Calculated properties

Calculations on TaRuSi [No. 62] with r²SCAN yield a nearest-neighbour Ru–Si distance of 2.39 Å and a nearest-neighbour Ta–Si distance of 2.71 Å.